Computed values

[PET-OMat-S (machine-learned potential)] CsBi (P21/c), neutral Cs interstitial, 32-atom cell, Cs-rich: formation energy = 0.4 eV
[DFT-PBEsol] GaAlPSb (R3m), neutral Al-on-P antisite defect (Al_{P}), 28-atom simulation cell, with respect to the elemental phases: formation energy = 2.0 eV
[DFT-PBE] Al2AsP (P3m1), neutral Al-on-P antisite (site 1 of 2), 32-atom cell, from the pure elements (remark: doubtful: it includes the strain energy of another functional's geometry): formation energy = 4.2 eV
[SCAN] α-WC, neutral interstitial O atom (O_{i}), C-rich case, periodic cell with 36 atoms (remark: doubtful: it includes the strain energy of another functional's geometry): formation energy = 3.2 eV
[DFT-PBEsol] Zr2AlN (P63/mmc), neutral Al vacancy defect (Vac_{Al}), 32-atom simulation cell, with respect to the elemental phases (remark: doubtful: it includes the strain energy of another functional's geometry): formation energy = 3.1 eV
[MS2] SnSi5 (I-4m2), neutral Sn vacancy, 30-atom cell, Si-rich (remark: doubtful: it includes the strain energy of another functional's geometry): formation energy = 2.7 eV
[rev-vdW-DF2] 2H-MoSe2, neutral Se vacancy defect (Vac_{Se}), (0001) biaxial strain ε = +3.6%, 24-atom cell, Mo-rich limit: formation energy = 2.4 eV
[DFT (LDA)] ordered Sn0.5Ge0.5O (P4/nmm), neutral Sn-on-Ge antisite defect (Sn_{Ge}), 32-atom simulation cell, with respect to the elemental phases: formation energy = -0.2 eV
[LAK] Ge5Si2C (P3m1), neutral C vacancy defect (Vac_{C}), 32-atom simulation cell, with respect to the elemental phases (remark: doubtful: it includes the strain energy of another functional's geometry): formation energy = -1.3 eV
[DFT (r2SCAN)] YSc5N6 (C2/m), neutral N vacancy defect (Vac_{N}) (next to 5 Sc and 1 Y), 36-atom simulation cell, with respect to the elemental phases: formation energy = 3.9 eV
[rev-vdW-DF2] hexagonal GeSb4Te7 (P-3m1), neutral O interstitial, 36-atom cell, from the pure elements (remark: doubtful): formation energy = -0.8 eV
[PET-OMat-S+D3(BJ) (machine-learned potential)] W2Mo3S3Se7 (Cm), neutral W vacancy defect (Vac_{W}) (next to 3 S and 3 Se), 30-atom simulation cell, with respect to the elemental phases: formation energy = 5.2 eV